## scheelite-type AgTcO4 (space group I41/a, tetragonal), +1% [001] uniaxial strain
r2SCAN results
calculated energy gap: 1.71 eV

## Mg2SSe (space group P4/mmm, tetragonal), +0.75% [110] uniaxial strain
GW (G0W0 from PBE) results
calculated energy gap: 3.43 eV

## InTaS2Se2 (space group Pm)
r2SCAN+D3(BJ) results
calculated energy gap: 0.40 eV

## SnGeO2 (space group P4mm, tetragonal)
HSE06@PBE results
calculated energy gap: 1.40 eV

## InGa2P3 (space group P3m1)
r2SCAN0 results
calculated energy gap: 2.86 eV

## AgY3S3TeSe (space group P-6, hexagonal)
PBE results
calculated energy gap: 1.68 eV

## SbPN2Cl4 (space group Cm), on the lattice of BiPN2Cl4
HSE06@PBE results
calculated energy gap: 3.81 eV

## GeSiO4 (space group Pmma)
PBE results
calculated energy gap: 3.79 eV

## HgBr (space group I4/mmm, tetragonal), -0.8% [100] uniaxial strain
rev-vdW-DF2 results
calculated energy gap: 1.56 eV

## BaSrHfTiO6 (space group Pmmm)
HSE06 results
calculated energy gap: 3.76 eV

## Pb5OS4 (space group I4/mmm, tetragonal)
SCAN results
calculated energy gap: 0.00 eV

## MgZn5O6 (space group P3m1), +2% biaxial strain in the (0001) plane
PBE0@PBE results
calculated energy gap: 3.41 eV